Simulation summary

## amorphous InGaZnO4 quenched at 3 K/ps, In atom (neighbours O at 2.07, 2.10, 2.15, 2.19, 2.32 and 2.39 Å; nearest metal In at 3.20 Å; 3.29 Å from the defect) at interstitial H (charge 0; as H on metal; nearest metals Zn at 1.7 Å, Zn at 1.7 Å, Ga at 2.8 Å, In at 3.1 Å and In at 3.2 Å)
HSE06 on r2SCAN geometries results
remark: a learned potential made the glass; the structure isn't a minimum in HSE06; this form is never the stable one in HSE06
s-orbital spin population in the atom's PAW sphere: -0.002 electrons
p spin population ρ_p inside the atom's PAW sphere: -0.002 electrons
l = 2 spin population in the atom's PAW augmentation sphere: 0.001 electrons